{"formula": "silicon vacancy near the interface between SiO2 and Si(001) in model 3", "case": "Δz = 7.6 Å into Si from interface 1, site with coordination 4 (all Si)", "xc": "HISS", "remark": "one site in one model; the same calculation in HSE06 missed its lab check", "trap energy ET − EV for the +1/0 transition, referenced to the Si valence band [eV]": 0.45, "trap energy ET − EV for the 0/-1 transition, referenced to the Si valence band [eV]": 0.84, "trap energy ET − EV for the -1/-2 transition, referenced to the Si valence band [eV]": 1.30}